Computed values

At the r2SCAN meta-GGA level, Mg₈Sb (space group I4/mmm) shows an unscreened plasma frequency of 6.12 eV, an rms band velocity at the Fermi level of 9.10 ×10⁵ m/s, a ρλ of 12.8 ×10⁻¹⁶ Ω m², a minimum plasma energy ħω_p of 5.89 eV, an ωp,max of 6.56 eV and a resistivity × MFP along the best axis of 11.0 ×10⁻¹⁶ Ω m².
At the r2SCAN meta-GGA level, Ca₄ScPd₅ (space group P4/mmm) shows an unscreened plasma frequency of 4.44 eV, an rms band velocity at the Fermi level of 6.25 ×10⁵ m/s, a ρλ of 17.0 ×10⁻¹⁶ Ω m², a minimum plasma energy ħω_p of 3.91 eV, an ωp,max of 4.68 eV and a resistivity × MFP along the best axis of 15.1 ×10⁻¹⁶ Ω m².
At the r2SCAN meta-GGA level, La₂YInC (space group P4/mmm) shows an unscreened plasma frequency of 1.35 eV, an rms band velocity at the Fermi level of 2.34 ×10⁵ m/s, a ρλ of 72.1 ×10⁻¹⁶ Ω m², a minimum plasma energy ħω_p of 1.27 eV, an ωp,max of 1.39 eV and a resistivity × MFP along the best axis of 70.9 ×10⁻¹⁶ Ω m².
At the r2SCAN meta-GGA level, Pd3Ge (space group I4/mcm) shows an unscreened plasma frequency of 2.21 eV, an rms band velocity at the Fermi level of 4.14 ×10⁵ m/s, a ρλ of 46.4 ×10⁻¹⁶ Ω m², a minimum plasma energy ħω_p of 2.08 eV, an ωp,max of 2.27 eV and a resistivity × MFP along the best axis of 41.5 ×10⁻¹⁶ Ω m².
At the r2SCAN meta-GGA level, SrCaCuAs₂ (space group Cmc2₁) shows an unscreened plasma frequency of 2.39 eV, an rms band velocity at the Fermi level of 3.03 ×10⁵ m/s, a ρλ of 27.9 ×10⁻¹⁶ Ω m², a minimum plasma energy ħω_p of 1.63 eV, an ωp,max of 3.13 eV and a resistivity × MFP along the best axis of 17.5 ×10⁻¹⁶ Ω m².
According to r2SCAN meta-GGA, LaPdAu₂ (space group Cmcm) has an unscreened plasma frequency of 3.85 eV, an rms band velocity at the Fermi level of 5.97 ×10⁵ m/s, a ρλ of 20.8 ×10⁻¹⁶ Ω m², a minimum plasma energy ħω_p of 2.91 eV, an ωp,max of 4.33 eV and a resistivity × MFP along the best axis of 17.3 ×10⁻¹⁶ Ω m².
At the r2SCAN meta-GGA level, BaGa₂Sn₂ (space group I4/mmm) shows an unscreened plasma frequency of 6.09 eV, an rms band velocity at the Fermi level of 11.4 ×10⁵ m/s, a ρλ of 15.9 ×10⁻¹⁶ Ω m², a minimum plasma energy ħω_p of 2.15 eV, an ωp,max of 7.31 eV and a resistivity × MFP along the best axis of 11.3 ×10⁻¹⁶ Ω m².
At the r2SCAN+U level, CuZn2IrO6 (space group P21/c) shows an unscreened plasma frequency of 0.28 eV, an rms band velocity at the Fermi level of 1.07 ×10⁵ m/s, a ρλ of 794 ×10⁻¹⁶ Ω m², a minimum plasma energy ħω_p of 0.18 eV, an ωp,max of 0.34 eV and a resistivity × MFP along the best axis of 588 ×10⁻¹⁶ Ω m².